First-principles data

CoSi (space group F-43m) / LDA / average DOS within approximately ±0.2 eV of the Fermi level: 0.489 states/eV per atom / average Fermi velocity: 5.891 10⁵ m/s
MgZn4Se5 (space group R3m) / PBE / average electron effective mass: 0.11 m0